Computed values

HLE17 run on YAlO3 in Pnma, +0.5% biaxial strain in the (001) plane finished: calculated energy gap = 6.34 eV
hybrid DFT (HSE06) run on In5Ga3Te8 in Pm, No. 6, biaxially strained by +1% in the (001) plane finished: calculated energy gap = 0.00 eV
HSE06+D3 run on W3Se3S2Te in Cm, No. 8 finished: calculated energy gap = 1.35 eV
hybrid DFT (HSE06) run on Sr3Sb2P in P-62m, No. 189 finished: calculated energy gap = 0.48 eV
hybrid DFT (HSE06) run on KSrAs in P4/nmm, No. 129 finished: calculated energy gap = 1.47 eV
hybrid DFT (HSE06) run on BeHgSnSe4 in I-4, No. 82 finished: calculated energy gap = 1.55 eV
DFT (r2SCAN) run on SiSn in F-43m, +0.75% biaxial strain in the (111) plane finished: calculated energy gap = 0.58 eV
rMS-RPBEl run on IrCuAl2 in Cmme, -0.8% uniaxial strain along [010] finished: calculated energy gap = 0.00 eV